Calculated properties

InAl3Zn4N4O4 (P1) was studied in MACE-MPA-0 (machine-learned potential), where its volume equals 12 Å³/atom.
Within DFT (r2SCAN), a HgTl2SiTe4(001) slab (I-42m) (film thickness 7.0 Å) is found to have a work function of 5.1 eV.
Within hybrid DFT (HSE06), an Au dopant on a Ga site (5-fold site) in SnGa3Cu4La2 (C222) (1-in-9 replacement) is found to have a density of states within about 0.4 eV of the Fermi level of 0.419 states/eV per atom.
Within r2SCAN+SOC, Zr2Pt3Si4 (P21/c) is found to have a density of states within about 0.4 eV of the Fermi level of 0.333 states/eV per atom.
Within DFT (r2SCAN), MnBi2ZnO6 (R3) is found to have a largest spin moment on one atom of 2.621 μB.
LaCa4Se5 (I4/mmm) was studied in DFT (r2SCAN), where its lattice constant a equals 4.225 Å, its lattice constant c equals 29.91 Å, its density equals 4.318 g/cm³, its mean distance to the nearest neighbour equals 2.960 Å and its shortest distance between two atoms equals 2.950 Å.
A Ge dopant on an Al site in AlPt2TiSr (I-4m2) (1-in-5 replacement) was studied in DFT-PBEsol, where its density of states within about 0.4 eV of the Fermi level equals 0.851 states/eV per atom.
Within hybrid DFT (HSE06), a PdRb2H4(100) slab (I4/mmm) (film thickness 12.0 Å) is found to have a surface energy of 0.2 J/m2.
A film, in (10-10) orientation, of Ni2ZrSi (thickness ≈ 10 Å, indices referred to the ordered cell, Pd substituted for the outermost Ni) was studied in N12, where its density of states within about 0.2 eV of the Fermi level equals 0.724 states/eV per atom.
Within HISS, a CoMgO3(10-11) slab (R-3) (film thickness 8.1 Å) is found to have an electron affinity of 3.7 eV.
Within r2SCAN+rVV10, Fe substituting for Zn (next to 3 Se and 1 Te) in Zn5Se4Te (Cm) (1 in 15) is found to have a substitution energy of 1.3 eV.
An O dopant on a N site in CdCo3N (Pm-3m) (doped with 25% oxygen) was studied in TASK, where its density of states within about 0.4 eV of the Fermi level equals 0.727 states/eV per atom, its spin polarisation near the Fermi level equals -78.70 %, its net spin moment of the cell equals 15.47 μB and its largest spin moment on one atom equals 1.437 μB.
MoNb3N4 (P-6m2) was studied in DFT-PBEsol, where its density of states within about 0.4 eV of the Fermi level equals 0.338 states/eV per atom.
Within hybrid DFT (HSE06), a Mo dopant on a Ge site in A15 V3Ge (1-in-8 replacement) is found to have a density of states within about 0.4 eV of the Fermi level of 0.748 states/eV per atom.
Within optB88-vdW, the (010) surface of TaNb2Mo2Si10 (Fmmm) (8.0 Å film) is found to have a calculated band gap of 0.0 eV.
Within DFT (r2SCAN), a Pb dopant on a Ge site (site 1 of 2) in Y8Ge5Te (I-4) (1-in-10 replacement) is found to have a substitution energy of 0.8 eV.
The neutral Te vacancy in CdPb2SeTe2 (P-3m1) (pure-element reservoirs, 24-atom supercell) was studied in hybrid DFT (HSE06), where its defect formation energy equals 2.1 eV.
Nb substituting for Hf (8-fold site) in Hf5Sn3 (P63/mcm) (1 in 20) was studied in PET-OMat-S (machine-learned potential), where its substitution energy equals 0.2 eV.
Within DFT (LDA), a Ga dopant on an Al site (site 4 of 5) in Al5Cu5Ag2 (P3m1) (doped with 20% gallium) is found to have a density of states within about 0.4 eV of the Fermi level of 0.309 states/eV per atom.
an alpha-cesium perrhenate(001) slab (I4_1/amd) (film thickness 14.7 Å) was studied in HSE06@PBE, where its electron affinity equals 2.7 eV.
a PdLaGeN(100) slab (P4/nmm) (film thickness 5.9 Å) was studied in HISS, where its density of states within about 0.2 eV of the Fermi level equals 0.374 states/eV per atom.
The (010) surface of Ti2GeO6 (C2/c) (12.3 Å film) was studied in DFT (LDA), where its ionization energy equals 6.6 eV.
Within optB88-vdW, a FeSi-type AlPd(110) slab (film thickness 10.3 Å) is found to have a work function of 4.6 eV.
A Pd dopant on a Pt site (10-fold site) in Pt2ScY (P2_1/m) (1-in-16 replacement) was studied in DFT-PBEsol, where its density of states within about 0.4 eV of the Fermi level equals 0.537 states/eV per atom.